Calculated properties

| compound | space group | method | shear modulus of elasticity [GPa] | E-modulus [GPa] | observed |
|---|---|---|---|---|---|
| Ti3PbSr4O12 | Cm | r2SCAN meta-GGA | 84 | 210 | - |
| delta-WC | - | r2SCAN meta-GGA | 296 | 715 | shear modulus = 262 GPa (298 K), Young's modulus = 669 GPa (hexagonal) |